Calculated properties

Task: estimate the HSE result for C on N's site next to C on N's site in wurtzite AlN (P63mc) (charge +3, spin 1/2, about Cs symmetry, nucleus: N with 4 Al at 1.85 to 1.90 Å, 3.33 Å from the atom with the most spin).
Answer: principal ¹⁴N hyperfine value (smallest in size) 3.21 MHz, principal ¹⁴N hyperfine value (middle in size) 3.27 MHz, principal ¹⁴N hyperfine value (largest in size) 7.20 MHz and core-polarization part of the isotropic ¹⁴N hyperfine coupling -1.18 MHz